Computed values

Q: What does r2SCAN+rVV10 give for rhombohedral potassium gold chloride (KAuCl2) (space group R-3m)?
A: The mean Bader charge (K) is 0.87 e, the mean Bader charge (Au) is 0.28 e and the mean Bader charge (Cl) is -0.58 e.

Task: estimate the DFT-r2SCAN result for rhombohedral lanthanum rhodium phosphide (LaRhP2) (space group R-3m).
Answer: mean Bader charge (La) 1.57 e, mean Bader charge (Rh) -0.11 e and mean Bader charge (P) -0.73 e

Q: What does DFT-r2SCAN give for orthorhombic indium fluoride (InF3) (space group Pnma)?
A: The mean Bader charge (In) is 2.25 e and the mean Bader charge (F) is -0.75 e.

Q: What does r2SCAN+rVV10 give for orthorhombic Hg2AsCl (space group Pmma)?
A: The mean Bader charge (Hg) is 0.35 e, the mean Bader charge (As) is -0.07 e and the mean Bader charge (Cl) is -0.63 e.

Q: What does DFT-r2SCAN give for monoclinic sodium indium tungsten oxide (NaInW2O8) (space group P2/c)?
A: The mean Bader charge (Na) is 0.90 e, the mean Bader charge (In) is 2.05 e, the mean Bader charge (W) is 3.10 e and the mean Bader charge (O) is -1.14 e.

Q: What does DFT-r2SCAN give for monoclinic ordered Cu2Hg0.6Zn0.4SnS4 (space group C2)?
A: The mean Bader charge (Cu) is 0.54 e, the mean Bader charge (Hg) is 0.56 e, the mean Bader charge (Zn) is 0.95 e, the mean Bader charge (Sn) is 1.52 e and the mean Bader charge (S) is -0.83 e.

Q: What does r2SCAN+rVV10 give for monoclinic C6H8AgBrN2 (space group P2_1/c)?
A: The mean Bader charge (Ag) is 0.51 e, the mean Bader charge (C) is 0.22 e, the mean Bader charge (N) is -1.20 e, the mean Bader charge (H) is 0.15 e and the mean Bader charge (Br) is -0.64 e.

Task: estimate the r2SCAN+U result for monoclinic gallium vanadium molybdenum oxide (Ga2VMoO6) (space group C2/c).
Answer: mean Bader charge (Ga) 1.95 e, mean Bader charge (V) 1.96 e, mean Bader charge (Mo) 1.97 e and mean Bader charge (O) -1.30 e

Task: estimate the DFT-r2SCAN result for orthorhombic ScNiCu intermetallic (space group Cmcm).
Answer: mean Bader charge (Sc) 1.53 e, mean Bader charge (Ni) -1.04 e and mean Bader charge (Cu) -0.49 e

Q: What does r2SCAN+U give for K4UNb3O12 (space group Im-3m)?
A: The mean Bader charge (K) is 0.84 e, the mean Bader charge (U) is 2.86 e, the mean Bader charge (Nb) is 2.88 e and the mean Bader charge (O) is -1.24 e.

Task: estimate the DFT-r2SCAN result for orthorhombic Mg8RhIn2 intermetallic (space group Immm).
Answer: mean Bader charge (Mg) 1.41 e, mean Bader charge (Rh) -5.30 e and mean Bader charge (In) -2.99 e

Task: estimate the r2SCAN+rVV10 result for HfTe3 (space group P21/m).
Answer: mean Bader charge (Hf) 1.76 e and mean Bader charge (Te) -0.59 e